Calculated properties

Formula & Symmetry & Case & Functional & Density of states within about 0.2 eV of the Fermi energy [states/eV per atom] & Electron spin polarization in an energy window around EF [%] & Largest local spin magnetic moment μ_spin [μ_B] \\
\hline
rhombohedral iron zinc lead oxide (FeZnPb2O6) & R3 & +3% uniaxial deformation along [0001] & vdW-DF-cx & 0.233 & -24.08 & 1.899 \\